Calculated properties

| crystal | space group | case | functional | result | lab value |
|---|---|---|---|---|---|
| ZnO | F4̄3m | - | HSE | calculated band-gap energy 2.40 eV | band gap 3.27 eV (zinc blende) |
| La₃AgO | Cmcm | - | r²SCAN | bulk modulus B_0 57 GPa | - |
| MgB2O4 | Pbcn | temperature: 300 | Boltzmann equation in the hybrid HSE06 | average κ_L at room temperature (HSE06, BTE) 6.74 W/(m·K); smallest eigenvalue of the HSE06 κ_l tensor at room temperature 3.74 W/(m·K); ratio of the largest to the smallest principal lattice thermal conductivity at room temperature calculated with the HSE06 hybrid functional 3.27; mean relative phonon linewidth at room temperature (HSE06) 2.2 %; relative weight of the Wigner coherence term in κ_lat at room temperature (BTE with the HSE06 hybrid functional) 9.00 % | - |
| Cu₂HgSiSe₃S(0 0 1) | Cm | - | r²SCAN | surface formation energy 0.30 J m⁻² | - |